First-principles data

Formula & Space group & System & Functional & Remark & Result \\
\hline
ScCoBN & P4/nmm & (100) surface, 4.9 Å film & HSE06 & - & calculated energy band gap 0.00 eV \\
NbCoSi & P4/nmm & (001) surface, 18.5 Å film & r2SCAN & - & E$_{surf}$ 2.55 J m-2 \\
In$_{3}$Ti$_{4}$Hf$_{2}$ & C2/m & neutral point defect Hf$_\text{In}$ (next to 4 Hf, 2 In and 6 Ti), 27-atom simulation cell & r2SCAN+rVV10 & - & density of electronic states g(E) within roughly 0.4 eV on either side of the Fermi level 0.941 states/eV per atom \\
Mo$_{4}$Zr & - & (100) slab, approx. thickness: 7 Å, orientation: {210} (parent cubic basis) & PBEsol & - & lattice parameter along the a axis 3.172 Å; lattice parameter b 7.163 Å; mean distance to the closest neighbouring atom 2.615 Å; geometric thickness (center to center of the outermost atoms) 5.707 Å \\
Li$_{2}$TeF$_{6}$ & P312 & - & PBEsol & - & C$_{33}$ 53.58 GPa; C$_{44}$ 14.11 GPa; ν$_{H}$ 0.328; polycrystalline longitudinal sound velocity 3.872 km s⁻¹; transverse sound velocity v$_{t}$ of the polycrystalline aggregate 1.961 km s⁻¹; θ$_{D}$^el 285.3 K \\
inverse Heusler CoFe$_{2}$Ge & - & - & r2SCAN & - & density of electronic states g(E) within roughly 0.4 eV on either side of the Fermi level 0.576 states/eV per atom; spin polarization near the Fermi level -24.63 %; maximum spin magnetic moment on a single atom 2.799 μB \\
Pt$_{2}$YMg$_{4}$ & P4$_{2}$/mnm & - & r2SCAN+D3(BJ)-ATM & - & density of electronic states g(E) within roughly 0.4 eV on either side of the Fermi level 0.489 states/eV per atom \\
MoTaTe$_{4}$ & Pmn2$_{1}$ & freestanding sheet, number of layers: 1 & rVV10 & - & density of electronic states g(E) within roughly 0.2 eV on either side of the Fermi level 0.350 states/eV per atom \\
La$_{6}$CO$_{5}$ & C2/m & neutral point defect V$_\text{La}$ (site 2 of 2), 36-atom simulation cell & optB88-vdW & - & density of electronic states g(E) within roughly 0.4 eV on either side of the Fermi level 0.345 states/eV per atom \\
Nb3MoN4 & P-6m2 & C substituting for N (next to 6 Nb), 1 in 16 & r2SCAN+SOC & - & density of electronic states g(E) within roughly 0.4 eV on either side of the Fermi level 0.321 states/eV per atom \\
chalcopyrite AlCuS$_{2}$ & - & point defect Sb$_\text{Al}$, site fraction 1/8 & r2SCAN+D3(BJ)-ATM & - & ΔE$_{sub}$ 4.00 eV \\
IrTa & Pmma & (1 0 0) surface, 13.7 Å thin film & PBEsol & - & calculated energy band gap 0.00 eV \\
Ir$_{2}$Mo & - & (001) slab, ~11 Å slab cut parallel to {0001} of the hexagonal parent structure, with Rh occupying the outermost Ir sites & PBEsol & - & density of electronic states g(E) within roughly 0.2 eV on either side of the Fermi level 0.983 states/eV per atom \\
Ta4RhGa & I422 & - & PBEsol & - & volume per atom 16.6 Å^3/atom \\
MoNbN & P4/nmm & (1 0 0) surface, 9.2 Å thin film & r2SCAN & - & work function Φ 3.68 eV \\
NbZr$_{2}$HfN$_{4}$ & P4/mmm & (1 1 0) surface, 11.2 Å thin film & r2SCAN+D3(BJ)-ATM & - & calculated energy band gap 0.00 eV \\
Al$_{4}$Cu$_{2}$Ti$_{3}$ & C2/m & - & PET-OMAD-S (machine-learned potential) & - & heat of formation -0.34 eV per atom \\
Sc2Ag2SnS6 & C2/m & (010) surface, 16.7 Å film & HSEsol & - & calculated energy band gap 1.51 eV \\
Sn$_{3}$Pt$_{4}$MgCa$_{2}$ & P-4m2 & neutral point defect Sn$_\text{Pt}$ (site 2 of 3), 30-atom simulation cell & HSE12s & - & density of electronic states g(E) within roughly 0.4 eV on either side of the Fermi level 0.390 states/eV per atom \\
Sr2PtCu3Ge4 & C222 & Bi substituting for Ge (site 3 of 3), 1 in 12 & r2SCAN+SOC & doubtful: it includes the strain energy of another functional's geometry & ΔE$_{sub}$ 0.32 eV \\
Ti$_{2}$NbC$_{3}$ & P-3m1 & (10-10) surface, 10.7 Å thin film & HSE12 & - & calculated energy band gap 0.00 eV \\
ZnCaSe$_{2}$ & Cmmm & - & WC & - & average electron effective mass 0.21 m_0 \\
VGaO$_{4}$ & Pnc2 & - & rSCAN & - & calculated max. energy gap near E$_{F}$ 2.291 eV; calculated energy separation between the highest filled and lowest empty states 2.291 eV \\
A15 SnMo$_{3}$ & Pm-3n & point defect Sc$_\text{Mo}$, site fraction 1/24 & MVS & - & density of electronic states g(E) within roughly 0.4 eV on either side of the Fermi level 0.534 states/eV per atom \\
NiO$_{2}$ & - & point defect F$_\text{O}$ in a sheet, site fraction 1/24 & AM05 & - & electron affinity 6.81 eV \\
PtPd3Bi8 & R-3 & (0001) surface, 11.7 Å film & HISS & - & density of electronic states g(E) within roughly 0.2 eV on either side of the Fermi level 0.346 states/eV per atom \\
BiSnRb & P6$_{3}$mc & neutral point defect V$_\text{Sn}$, supercell size: 24 atoms, reference: pure elements & AM05 & doubtful: it includes the strain energy of another functional's geometry & formation energy E$_{f}$ 1.25 eV \\
Ba6HfO8 & Fm-3m & neutral O vacancy (5-fold site), 30-atom cell & r2SCAN & - & maximum host-atom displacement Δr$_{max}$ 0.203 Å \\
InCuGeO$_{4}$ & Cc & - & HSE06 & - & calculated max. energy gap near E$_{F}$ 1.153 eV; calculated energy separation between the highest filled and lowest empty states 1.153 eV \\
Ni$_{4}$CaSb$_{2}$ & P4$_{2}$/mnm & (1 0 0) surface, 3.8 Å thin film & LDA & doubtful: it includes the strain energy of another functional's geometry & E$_{surf}$ 1.51 J m-2 \\
CuCsAs & C2/m & neutral point defect Cu$_\text{As}$, 36-atom simulation cell & r2SCAN & - & average outward breathing displacement of the defect's nearest neighbours 0.025 Å; maximum host-atom displacement Δr$_{max}$ 0.093 Å \\
AuAgCaGeS$_{4}$ & C2 & - & BLYP & doubtful: it includes the strain energy of another functional's geometry & mixing energy relative to CaAg$_{2}$GeS$_{4}$ and CaAu$_{2}$GeS$_{4}$ in the I222 structure 3.040 meV atom⁻¹ \\